Q: What does r²SCAN+rVV10 give for initially bare GaAs(110), after adsorbing 17.7 H per nm² (1.35 nm² cell) (remark: a rebuilt layer, which a real surface needn't reach; from a provisional projection)?
A: The ⟨ICOHP⟩ of intact As–Ga back bonds before modification (lifted surface As bearing 2 added H) is -5.55 eV and the ICOHP on the modified surface averaged over the intact backbonds to Ga neighbors of a raised surface As bearing 2 added H is -4.50 eV.